Calculated properties

## Ba2LiCu (space group P4/mmm, no. 123)
rev-vdW-DF2 results
density of electronic states g(E) within roughly 0.2 eV on either side of the Fermi level: 0.943 states/eV per atom

## Hf3V3C5N (space group P4/mmm, no. 123)
DFT (PBEsol) results
remark: doubtful
degree of spin polarisation around EF: 4.31 %

## cadmoselite (CdSe), +2.25% shear deformation between [1-100] and [0001]
DFT (r2SCAN) results
remark: without LO-TO splitting
maximum zone-center phonon frequency (no LO-TO splitting): 184 cm-1

## TiPd4 (space group I4/m)
DFT (r2SCAN) results
remark: without LO-TO splitting
maximum zone-center phonon frequency (no LO-TO splitting): 195 cm-1

## Li7O2Cl3 (space group I4/mmm, no. 139), in the unit cell of Li7O2Br3
DFT (r2SCAN) results
avg. NN distance rNN: 2.153 Å
average distance from the Cl site to its first coordination shell: 2.805 Å

## Nb4Ni4SiGe3 (space group I4mm, no. 107), under uniaxial strain of -0.75% in the [110] direction
DFT (r2SCAN) results
a: 5.086 Å
cell length c: 13.01 Å
density: 8.410 g/cc
avg. NN distance rNN: 2.432 Å
shortest Ge–neighbor distance in the first coordination shell: 2.351 Å
maximum first-shell bond length around germanium: 2.691 Å

## TiWRuAl3 (space group Amm2, no. 38)
GAM results
E_form: -0.33 eV per atom

## CoNiAs (space group P-62m)
SCAN results
density of electronic states g(E) within roughly 0.4 eV on either side of the Fermi level: 0.790 states/eV per atom

## Rb2PtH4 (space group I4/mmm, no. 139)
MS2 results
E_form: -0.39 eV per atom

## LaYPdGa (space group Amm2, no. 38)
DFT (r2SCAN) results
density: 6.667 g/cc
avg. NN distance rNN: 2.790 Å
a: 4.496 Å
b lattice parameter: 4.377 Å
cell length c: 10.22 Å
⟨d⟩ from the Ga site to its 9 NNs: 3.043 Å

## orthorhombic perovskite LaInO3, under uniaxial strain of -1.5% in the [100] direction
r2SCAN0 results
calculated energy band gap: 5.65 eV

## MgCr2O5 (space group Cmcm, no. 63)
DFT (PBEsol) results
density of electronic states g(E) within roughly 0.4 eV on either side of the Fermi level: 0.338 states/eV per atom
degree of spin polarisation around EF: 90.93 %

## HfZrN2 (space group R-3m, no. 166)
DFT (r2SCAN) results
ab-plane electron-phonon resistivity at 300 K: 17.66 micro-ohm cm
c-axis electron-phonon resistivity at 300 K: 21.47 micro-ohm cm
electron-phonon coupling strength λ: 0.884
electron mean free path λ (300 K): 4.254 nm

## LaNiGe3 (space group I4mm, no. 107)
DFT (PBEsol) results
density of electronic states g(E) within roughly 0.2 eV on either side of the Fermi level: 0.245 states/eV per atom

## HfCu2Zn (space group P4/mmm, no. 123)
DFT (PBEsol) results
elastic modulus C33: 149.8 GPa
elastic modulus C44: 66.42 GPa
orientationally averaged unscreened plasma frequency: 6.011 eV
ħω_p,ab: 5.397 eV
free-carrier plasma energy in the c direction: 7.080 eV
ρ × λ (directional average): 7.311 10⁻¹⁶ Ω m²

## Zn3STe2 (space group C222)
MACE-MPA-0 (machine-learned potential) results
volume: 23.7 A^3/atom